DFT results

| Formula | System | Functional | Remark | Energy relative to 0.5 rutile TiO2 + 0.5 rutile GeO2 [meV per formula unit] |
|---|---|---|---|---|
| TiO2/GeO2 superlattice (rutile phase, (110) stacking) | period of 1 + 1 cation planes, relaxed to zero stress | HSE06 on r2SCAN+rVV10 geometries | not checked against measurements | 40.5 |